r²SCAN run on AgSc3C in R-3c, No. 167 finished: 400–700 nm absorption cross section per volume of a sphere in water in the small-particle limit = 16 μm²/μm³, 700–1350 nm absorption cross section per volume of a sphere in water in the small-particle limit = 7.6 μm²/μm³
r2SCAN+rVV10 run on RhPt3Te8 in C2/m, No. 12 finished: 400–700 nm absorption cross section per volume of a sphere in water in the small-particle limit = 13 μm²/μm³, 700–1350 nm absorption cross section per volume of a sphere in water in the small-particle limit = 3.8 μm²/μm³
r²SCAN run on BaIrGe2 in Cmcm finished: 400–700 nm absorption cross section per volume of a sphere in water in the small-particle limit = 22 μm²/μm³, 700–1350 nm absorption cross section per volume of a sphere in water in the small-particle limit = 7.2 μm²/μm³
r²SCAN run on Pd2CoTi in P4/mmm, No. 123 finished: 400–700 nm absorption cross section per volume of a sphere in water in the small-particle limit = 9.3 μm²/μm³, 700–1350 nm absorption cross section per volume of a sphere in water in the small-particle limit = 2.2 μm²/μm³
r²SCAN run on SnAuTi2 in P4/mmm, No. 123 finished: 400–700 nm absorption cross section per volume of a sphere in water in the small-particle limit = 14 μm²/μm³, 700–1350 nm absorption cross section per volume of a sphere in water in the small-particle limit = 5.0 μm²/μm³
r²SCAN run on Au2AgPd5 in Pbam, No. 55 finished: 400–700 nm absorption cross section per volume of a sphere in water in the small-particle limit = 20 μm²/μm³, 700–1350 nm absorption cross section per volume of a sphere in water in the small-particle limit = 4.5 μm²/μm³
r²SCAN run on Zn2Pt3Mo in P4/mmm, No. 123 finished: 400–700 nm absorption cross section per volume of a sphere in water in the small-particle limit = 14 μm²/μm³, 700–1350 nm absorption cross section per volume of a sphere in water in the small-particle limit = 4.2 μm²/μm³
r²SCAN run on Mo3W2Ta3 in Pmmm, No. 47 finished: 400–700 nm absorption cross section per volume of a sphere in water in the small-particle limit = 12 μm²/μm³, 700–1350 nm absorption cross section per volume of a sphere in water in the small-particle limit = 4.1 μm²/μm³